{"formula": "P4O6S", "sg": "P21/c", "xc": "r²SCAN+rVV10", "enthalpy of formation [eV atom⁻¹]": -1.6}
{"formula": "CsLaF4", "sg": "Pnma", "xc": "r2SCAN", "enthalpy of formation [eV atom⁻¹]": -4.0}
{"formula": "Ti24Nb2O53", "sg": "C2", "xc": "r²SCAN+U", "enthalpy of formation [eV atom⁻¹]": -3.2}
{"formula": "K2CeHgF8", "sg": "P4/n", "xc": "r2SCAN", "enthalpy of formation [eV atom⁻¹]": -3.1}
{"formula": "Pb2Sc5Hf2N6", "sg": "P63/mmc", "xc": "r2SCAN", "enthalpy of formation [eV atom⁻¹]": -1.7}
{"formula": "zinc hydroxide fluoride", "sg": "Cmc21", "xc": "r2SCAN", "enthalpy of formation [eV atom⁻¹]": -1.8}
{"formula": "WMoO6", "sg": "P21/c", "xc": "HSE06", "enthalpy of formation [eV atom⁻¹]": -2.0}
{"formula": "ZrBe2C2", "sg": "P-3m1", "xc": "r2SCAN", "enthalpy of formation [eV atom⁻¹]": -0.5}